Calculated properties

crystal	symmetry	case	functional	remark	result
tetragonal LaCu2Ge2 (100) surface	I4/mmm, tetragonal	thickness t = 4.2 Å	DFT-PBEsol	-	mean distance to the nearest neighbour 2.529 Å; distance between the film's outermost nuclei 2.343 Å; shortest distance between two atoms 2.406 Å
Ba3Al2Si2	-	film, in (010) orientation,, ≈10 Å thick, Ba → Sr substitution at the outermost Ba sites	DFT-PBE	-	mean distance to the nearest neighbour 2.879 Å; height between the outermost atoms 7.860 Å; distance from a replaced site to the nearest atom of the rest of the film 3.343 Å
cerium sesquioxide (Ce2O3)	-	film, in (0001) orientation,, ≈12 Å thick, O → S substitution at the outermost O sites	DFT-PBEsol	-	mean distance to the nearest neighbour 2.483 Å; height between the outermost atoms 11.73 Å; distance from a replaced site to the nearest atom of the rest of the film 2.655 Å
chromium dioxide (CrO2)	-	film, in (100) orientation,, ≈9 Å thick, O → Se substitution at the outermost O sites	DFT-PBEsol	-	mean distance to the nearest neighbour 1.920 Å; height between the outermost atoms 10.00 Å; distance from a replaced site to the nearest atom of the rest of the film 2.411 Å
monoclinic ordered W0.5Mo0.5Si2 (100) surface	C2/m, monoclinic	thickness t = 7.8 Å	DFT-PBEsol	-	mean distance to the nearest neighbour 2.532 Å; distance between the film's outermost nuclei 6.306 Å; shortest distance between two atoms 2.521 Å
Ir2ZnSi2	P-3m1	(0001) surface, 11.0 Å film	DFT-PBE	-	mean distance to the nearest neighbour 2.433 Å; distance between the film's outermost nuclei 8.989 Å; shortest distance between two atoms 2.398 Å
HfTiN2	P4/mmm	(110) surface, 8.8 Å film	DFT-PBEsol	-	mean distance to the nearest neighbour 2.101 Å; distance between the film's outermost nuclei 6.686 Å; shortest distance between two atoms 2.002 Å
GdN	Fm-3m	(001) surface, 4.9 Å film	DFT-PBEsol	-	mean distance to the nearest neighbour 2.244 Å; distance between the film's outermost nuclei 2.364 Å; shortest distance between two atoms 2.244 Å
orthorhombic CoAuSi2 (100) surface	Pmn2_1, orthorhombic	thickness t = 3.5 Å	DFT-PBEsol	-	mean distance to the nearest neighbour 2.217 Å; distance between the film's outermost nuclei 2.287 Å; shortest distance between two atoms 2.124 Å
monoclinic ZrSnSe4	P2/m, monoclinic	2D form, 3 layers thick	PBE+D3(BJ)	-	mean distance to the nearest neighbour 2.695 Å; height between the outermost atoms 15.35 Å; mean spacing of the layers 6.068 Å
gallium nitride (GaN)	-	(11-20)-oriented surface, thickness t = 4.8 Å	DFT-PBEsol	-	mean distance to the nearest neighbour 1.871 Å; distance between the film's outermost nuclei 3.239 Å; shortest distance between two atoms 1.840 Å
hexagonal Sc2Al (10-10) surface	P6_3/mmc, hexagonal	thickness t = 16.8 Å	DFT-r2SCAN	-	mean distance to the nearest neighbour 2.887 Å; distance between the film's outermost nuclei 15.66 Å; shortest distance between two atoms 2.723 Å
tetragonal MoGeSi (110) surface	I4mm, tetragonal	thickness t = 6.9 Å	DFT-PBEsol	-	mean distance to the nearest neighbour 2.566 Å; distance between the film's outermost nuclei 4.827 Å; shortest distance between two atoms 2.512 Å
ScSb	-	(001) film, about 12 Å thick, with Lu for the outermost Sc	DFT-PBE	-	mean distance to the nearest neighbour 2.951 Å; height between the outermost atoms 9.354 Å; distance from a replaced site to the nearest atom of the rest of the film 2.948 Å
BiTeI	P3m1	sheet, 2 layers	PBE+D3(BJ)	-	mean distance to the nearest neighbour 3.115 Å; height between the outermost atoms 10.69 Å; mean spacing of the layers 6.877 Å
tetragonal tantalum disilicide (TaSi2)	I4/mmm, tetragonal	(001)-oriented surface, thickness t = 12.3 Å	DFT-PBEsol	-	mean distance to the nearest neighbour 2.584 Å; distance between the film's outermost nuclei 10.42 Å; shortest distance between two atoms 2.533 Å
rhombohedral iron(III) oxide (Fe2O3)	R-3c, rhombohedral	(0001)-oriented surface, thickness t = 4.4 Å	DFT-PBEsol	doubtful	mean distance to the nearest neighbour 1.781 Å; distance between the film's outermost nuclei 3.156 Å; shortest distance between two atoms 1.758 Å
monoclinic MoCrSi2 (001) surface	P2_1, monoclinic	thickness t = 4.7 Å	DFT-r2SCAN	-	mean distance to the nearest neighbour 2.334 Å; distance between the film's outermost nuclei 3.042 Å; shortest distance between two atoms 2.242 Å
orthorhombic ordered In0.2Ga0.8As (100) surface	Imm2, orthorhombic	thickness t = 4.1 Å	DFT-PBE	-	mean distance to the nearest neighbour 2.462 Å; distance between the film's outermost nuclei 2.808 Å; shortest distance between two atoms 2.438 Å
rutile titanium dioxide (110) surface	-	thickness t = 9.9 Å	DFT-PBE	-	mean distance to the nearest neighbour 1.899 Å; distance between the film's outermost nuclei 9.001 Å; shortest distance between two atoms 1.837 Å
iron mononitride (FeN)	-	film, in (110) orientation,, ≈9 Å thick, Fe → Al substitution at the outermost Fe sites	DFT-PBE	-	mean distance to the nearest neighbour 1.800 Å; height between the outermost atoms 7.789 Å; distance from a replaced site to the nearest atom of the rest of the film 1.773 Å
trigonal ordered Mg0.5Cd0.5S (11-20) surface	P3m1, trigonal	thickness t = 6.1 Å	DFT-PBEsol	-	mean distance to the nearest neighbour 2.418 Å; distance between the film's outermost nuclei 4.426 Å; shortest distance between two atoms 2.374 Å
WC-type molybdenum phosphide (11-20) surface	-	thickness t = 8.0 Å	DFT-PBEsol	-	mean distance to the nearest neighbour 2.401 Å; distance between the film's outermost nuclei 6.648 Å; shortest distance between two atoms 2.369 Å
lautite (CuAsS)	Pnma, orthorhombic	(100)-oriented surface, thickness t = 5.6 Å	DFT-r2SCAN	-	mean distance to the nearest neighbour 2.231 Å; distance between the film's outermost nuclei 3.944 Å; shortest distance between two atoms 2.224 Å